Calculated properties

At the r2SCAN with spin–orbit coupling level, ordered Cd0.2Zn0.8Se (space group R3m) shows a 600 K intrinsic carrier concentration of 5.7e+13 per cm³.
At the r2SCAN with HSE06 band edges level, an Y_W center in tungsten trioxide (WO3) (space group P21/c) shows a (0/+2) CTL above the VBM of 0.89 eV and a (0/+2) CTL below the CBM of 2.20 eV.
At the DFT-r2SCAN level, zinc iodate (Zn(IO3)2) (space group P21) shows an rms displacement of O along the a axis at 298 K of 0.114 angstrom, an rms displacement of O along the b axis at 298 K of 0.134 angstrom and a u_rms,∥c(O, 298 K) of 0.117 angstrom.
According to r2SCAN with spin–orbit coupling, Fe(NO3)3·5H2O (space group P-1) has a magnetic anisotropy constant K of 0.023 MJ/m³ and a magnetocrystalline anisotropy energy of 0.036 meV per magnetic atom.
At the DFT-HSE06 level, interstitial Ni in amorphous Si2N2O (mean over sites) (remark: this method missed its lab check in oxides; a learned potential made the glass; often inside a band) shows an E_t − E_V, vertical transition +1 → +2 of -0.36 eV and an E_C − E_t, vertical transition +1 → +2 of 5.05 eV.
According to r2SCAN+rVV10, Ba2AgP3 (space group Fmmm) has a ρ × λ (worst axis) of 90.6 ×10⁻¹⁶ Ω m².
According to r2SCAN with HSE06 band edges, a C_O center in Tm3B5O12 (space group Pmna) (site 4g at 0.25 0.34 0.25, in the growth that favours it most) (remark: further charges may be stable) has a defect formation energy at the valence band maximum (q = +4) of -3.23 eV and a defect formation energy at the valence band maximum (q = +3) of -1.23 eV.
According to HSE06 with a spin-orbit shift, the Bi2Te2Se/hafnium nitride iodide vdW heterojunction (remark: unreliable, as it has next to no gap) has a computed energy gap of HfNI of 1.367 eV and a computed energy gap of Bi2Te2Se of 0.506 eV.
At the DFT-r2SCAN level, ZnAu2Ba (space group Pnma) shows a main component V_zz of the EFG tensor at Au of -26.1 ×10²¹ V/m² and a (V_xx − V_yy)/V_zz at the Au site of 0.88.
At the r2SCAN with spin–orbit coupling level, n-type carriers in SnZnBa (space group P63/mmc) (remark: The undoped crystal's own electrons and holes change the coefficient by 10 μV/K or more up to 10²¹ per cm³ at 300 K, up to 10²¹ at 600 K and up to 10²¹ at 900 K, and the second set's often at heavier doping and lower temperature too. Those values hang on the overlap, and on giving electrons and holes the same relaxation time. r2SCAN can close a real gap) shows a Seebeck coefficient at 600 K and a carrier concentration of 1e+18 cm⁻³ of -9 uV/K.
At the r2SCAN with spin–orbit coupling level, Co6MnMo (space group Pmm2) shows a Mo orbital moment for magnetization along the b axis of -0.005 μB, a Mn orbital moment for magnetization along the b axis of 0.022 μB, an orbital contribution to the Mo magnetic moment with spins oriented along the a axis of -0.007 μB and an orbital contribution to the Mn magnetic moment with spins oriented along the a axis of 0.018 μB.
According to DFT-r2SCAN, CoMnAlO4 (space group P4122) has a Curie point temperature of 139 K, a mean-field ordering temperature of 213 K, a Curie-Weiss temperature θ_CW of -296 K, a total magnon bandwidth W_mag of 41 meV, a spin wave stiffness D of 335 meV Å² and a micromagnetic exchange constant of 1.9 pJ/m.